Within r²SCAN, FeRhIr4 (No. 47) is found to have a ρλ along the worst axis of 10.1 ×10⁻¹⁶ Ω m² and a spin polarization P of the electric current of 5 %.